Calculated properties

r2SCAN run on Mn_Si at the coincidence interface of tetragonal WSi2(110) with 3C-SiC(111) terminated by Si, one solute atom per 0.71 nm², matched at 4:9 surface cells, rotated by 0.2°, SiC strained by -1.7% and -2.5% (remark: not checked against measurements; an idealized interface, with no sites tried inside the SiC; may not be fully relaxed) finished: E_seg,FS (substitutional site in bulk WSi2, solute on the WSi2 fracture surface, negative if favourable) = -1.40 eV
HSE06 run on InGaZnO4 (No. 10), substitutional W on the In site, Ga and Zn ordered in rows, charge +1, spin 1, on the In site with 6 O at a mean 2.19 Å, about C2h symmetry, nucleus: O with 1 Ga at 1.96 Å and 3 In at 2.19 to 2.23 Å, 3.94 Å from the atom with the most spin, mean of 4 alike (remark: sensitive to the k-mesh) finished: smallest-magnitude principal value of the ¹⁷O hyperfine tensor = -2.03 MHz, ¹⁷O principal hyperfine coupling constant (middle by magnitude) = -2.28 MHz, principal component of A(¹⁷O) with the largest absolute value = -3.62 MHz, A_iso^core(¹⁷O) = 0.23 MHz
PBE0-D3(BJ)//ωB97X-D3(BJ) run on reactant complex of the gas-phase insertion SiH(N(CH3)2)3 + GeH2 → CH3N(CH3)Si(GeH3)(N(CH3)2)N(CH3)CH3, singlet (remark: not checked against measurements) finished: ΔH_298 with respect to the isolated reactants = -101.9 kJ mol⁻¹
r²SCAN with semicore states run on amorphous GaZnO_x (Ga/Zn = 1/1), Ga atom (bonded to 4 O at 1.80 to 1.95 Å), defect-free, quenched sample 8 (remark: such values missed their lab check; a learned potential made the glass) finished: ⁷¹Ga quadrupolar coupling constant C_Q = -22.6 MHz